Computed values

Calculations on Cu2GaAlO4 (P-3m1) (+1% uniaxial strain along [11-20]) with DFT-LDA yield an average volume per atom of 10 Å³ per atom.